Calculated properties

formula & space group & system & theory & mean transverse normal strain [%] \\
\hline
K5AgO2Se & P4/mmm & -2% uniaxial strain along [001] & DFT-HSE06 & 0.591 \\